DFT results

Ir9Zn5GaSi3 [P3m1] / DFT-r2SCAN / shear modulus G: 103 GPa / E: 273 GPa
Rb2BeZnAs2 [Pccm] / HSE06+D3 / calculated E_g: 0.94 eV
SnRu3Zr4La [P4/nmm, tetragonal] / DFT-PBEsol / theoretical density: 8.18 g cm⁻³ / energy above the convex hull of competing phases: 36 meV atom⁻¹ / DOS(E_F): 0.77 per eV per atom
C15 Cr2Ti(100), spin polarization neglected / DFT-r2SCAN / surface energy: 3.26 J m⁻²
Ti3CoNi2Ga3 [P-62c] / DFT-r2SCAN / volume per atom: 13.6 A^3/atom
PdY3 [Pnma, orthorhombic] / DFT-r2SCAN / maximum local moment m_max: 0.07 μB / magnetization: 0.07 T / spin polarization ratio at the Fermi energy (absolute value): 7 %
Ni2KP4 [I4/mmm, tetragonal] / DFT-r2SCAN / theoretical density: 3.91 g cm⁻³ / energy above the convex hull of competing phases: 30 meV atom⁻¹ / E_coh per atom: 3.87 eV/atom / DOS(E_F): 0.48 per eV per atom
MnAg2TeO6 [P-31c, trigonal] / r2SCAN+U+rVV10 / calculated E_g: 0.99 eV
Ir3Sn4O14 [Cmmm, orthorhombic] / DFT-r2SCAN / ΔH_f: -1.45 eV/atom
AlGeAsO6(100) [P42nm, tetragonal] / HSE06, as a correction to r2SCAN+rVV10 / ionization energy (HSE06): 9.56 eV / HSE06 electron affinity of the most stable surface: 5.56 eV
Rh2MgSi [Fm-3m, cubic] / r2SCAN+rVV10 / shear modulus G: 96 GPa / E: 248 GPa
WSnO4 [P21/c, monoclinic] / DFT-HSE06 / calculated minimum direct energy gap: 3.17 eV [measured: WSnO4 (β, P213): optical gap = 2.91 eV (powder, microcubes)]